First-principles data

Experimentally, Fe (Im-3m) has an ordered moment of 2.2 μB (for Fe, polarized neutron diffraction). DFT (r2SCAN) predicts that bcc Fe has a DOS near EF (about ±0.4 eV) of 0.717 states/eV per atom, a spin polarization near EF of -58.64 % and a largest local magnetic moment (spin contribution) of 2.665 Bohr magnetons.

DFT-PBEsol predicts that Fe-site Ge (Ge_Fe) in Co3Fe8Ni in Pm-3m, No. 221 (substitution level 1/16) has a DOS near EF (about ±0.4 eV) of 0.887 states/eV per atom, a spin polarization near EF of -45.02 %, a total spin magnetic moment of the cell of 49.73 Bohr magnetons and a largest local magnetic moment (spin contribution) of 2.676 Bohr magnetons.

DFT (r2SCAN) predicts that a neutral Br-on-Cl antisite (site 5 of 6) in Ru2Cl3Br3 in Pm (32-atom cell) (remark: doubtful) has a DOS near EF (about ±0.4 eV) of 0.544 states/eV per atom.

DFT (LDA) predicts that NbO8Zr3 in Pmm2, No. 25 (remark: doubtful) has a DOS near EF (about ±0.4 eV) of 0.298 states/eV per atom.

DFT-PBE gives B27 SiTi a DOS near EF (about ±0.4 eV) of 0.399 states/eV per atom.

DFT (r2SCAN) gives vanadium-site Mo (Mo_V) in C4VZr3 in Pm-3m, No. 221 (substitution level 1/4) a DOS near EF (about ±0.4 eV) of 0.357 states/eV per atom.

DFT (r2SCAN) gives N2TiW in P-3m1, No. 164 a DOS near EF (about ±0.4 eV) of 0.269 states/eV per atom.

DFT-PBE gives MoS4Zr in P-6m2, No. 187 a DOS near EF (about ±0.4 eV) of 0.180 states/eV per atom.

DFT (r2SCAN) gives Mo-site vanadium (site 2 of 3) in a sheet of Mo3Se8Ta (substitution level 1/9) a DOS near EF (about ±0.4 eV) of 0.410 states/eV per atom.

DFT-PBE predicts that a neutral missing Sc atom (v_Sc) in Cd3Sc in P63/mmc, No. 194 (periodic cell with 24 atoms) has a DOS near EF (about ±0.4 eV) of 0.605 states/eV per atom.

r2SCAN+rVV10 gives N-site B (B_N) (site 2 of 4) in CN4Nb3V2 in Amm2, No. 38 (doped with 12.5% boron) a DOS near EF (about ±0.4 eV) of 0.490 states/eV per atom.

PBE+D3 gives P-site Ge (Ge_P) (next to 4 Si) in CuP3Si2 in P3m1, No. 156 (substitution level 1/12) a DOS near EF (about ±0.4 eV) of 0.327 states/eV per atom.

DFT-PBE gives Cd substituting for In (4-fold site) in In2NAs in P3m1 (5.56% Cd) a DOS near EF (about ±0.4 eV) of 0.204 states/eV per atom.

DFT-PBE predicts that Ni-site Mn (Mn_Ni) in MgNi2O4 in I41/a, No. 88 (doped with 25% manganese) has a DOS near EF (about ±0.4 eV) of 0.315 states/eV per atom, a spin polarization near EF of 83.19 %, a total spin magnetic moment of the cell of 6.999 Bohr magnetons and a largest local magnetic moment (spin contribution) of 2.739 Bohr magnetons.

DFT-PBEsol gives a neutral missing Tl atom (v_Tl) in Cu2Te2Tl in I4/mmm, No. 139 (periodic cell with 25 atoms) a DOS near EF (about ±0.4 eV) of 0.382 states/eV per atom.

DFT-PBE predicts that AgMo in P21/m, No. 11 has a DOS near EF (about ±0.4 eV) of 0.564 states/eV per atom.

DFT (LDA) predicts that a neutral Sr-on-Bi antisite (Sr_Bi) in Bi3Sr4 in I-43d, No. 220 (periodic cell with 28 atoms) has a DOS near EF (about ±0.4 eV) of 0.154 states/eV per atom.

DFT (r2SCAN) gives Co-site Pt (Pt_Co) (next to 2 Co, 4 Fe and 6 Ni) in Co3Fe2Ni3 in Pmmm, No. 47 (doped with 16.7% platinum) (remark: doubtful: the average over energy may be far from the value at the Fermi level itself, and can even change the other way) a DOS near EF (about ±0.4 eV) of 0.624 states/eV per atom.

DFT-PBEsol gives a neutral missing Hf atom (v_Hf) in ordered Hf0.5Zr0.5C in R-3m, No. 166 (periodic cell with 28 atoms) a DOS near EF (about ±0.4 eV) of 0.297 states/eV per atom.

DFT-PBE gives Zn-site Ga (Ga_Zn) in As2SiZn in R3m, No. 160 (doped with 25% gallium) a DOS near EF (about ±0.4 eV) of 0.190 states/eV per atom.

DFT-PBEsol gives FeNiPdPt in Pmmm, No. 47 a DOS near EF (about ±0.4 eV) of 0.950 states/eV per atom, a spin polarization near EF of -49.87 %, a VRH shear modulus G of 95.31 GPa, a VRH Young's modulus of 250.3 GPa, a largest local magnetic moment (spin contribution) of 3.120 Bohr magnetons and a ν_VRH of 0.313.

rev-vdW-DF2 gives a neutral missing Pt atom (v_Pt) (site 3 of 4) in PtSSe in P3m1, No. 156 (periodic cell with 36 atoms) a DOS near EF (about ±0.4 eV) of 0.303 states/eV per atom.

PBE+D3(BJ) gives a 2D sheet of ordered Sn0.5Ge0.5STe0.75Se0.25 (remark: doubtful) a DOS near EF (about ±0.4 eV) of 0.239 states/eV per atom.

revPBE gives CoGa3 in P42/mnm a DOS near EF (about ±0.4 eV) of 0.419 states/eV per atom.

DFT (LDA) gives GaBNSb in R3m a DOS near EF (about ±0.4 eV) of 0.123 states/eV per atom.

DFT (r2SCAN) gives BaRuNiAs2 in I-4m2 a DOS near EF (about ±0.4 eV) of 0.724 states/eV per atom.

DFT-PBE predicts that a neutral missing Ba atom (v_Ba) (site 2 of 2) in 6H-Ba3LiO9Ru2 (periodic cell with 30 atoms) (remark: not the ground state; doubtful) has a DOS near EF (about ±0.4 eV) of 0.458 states/eV per atom, a spin polarization near EF of 9.07 %, a total spin magnetic moment of the cell of 1.365 Bohr magnetons and a largest local magnetic moment (spin contribution) of 0.903 Bohr magnetons.

DFT-PBE predicts that B2 LiMg in Pm-3m, No. 221 has a DOS near EF (about ±0.4 eV) of 0.419 states/eV per atom.

DFT-PBEsol gives Co3Pt5GeSi7 in Pm a DOS near EF (about ±0.4 eV) of 0.253 states/eV per atom.

PBEsol+D3(BJ) predicts that Au substituting for Cu (site 1 of 2) in Cu3Ag in P4/mmm (under -2% of biaxial strain in the (001) plane, 16.7% Au) has a DOS near EF (about ±0.4 eV) of 0.286 states/eV per atom.

rev-vdW-DF2 predicts that Zr-site Mo (Mo_Zr) in C5Ta4Zr in R-3m, No. 166 (substitution level 1/4) (remark: doubtful) has a DOS near EF (about ±0.4 eV) of 0.304 states/eV per atom.

DFT (r2SCAN) predicts that Al5Cu4Fe in P4/mmm, No. 123 has a DOS near EF (about ±0.4 eV) of 0.244 states/eV per atom.